1. inverse trirutile Cr$_{2}$WO$_{6}$ [P4$_{2}$/mnm], (100) face, outermost layer 3 O, subsurface Cr$_{2}$W: r2SCAN+U offset of occupied surface levels above the VB edge 0.63 eV, scalar surface stress ½ Tr f (positive if tensile) 0.5 N/m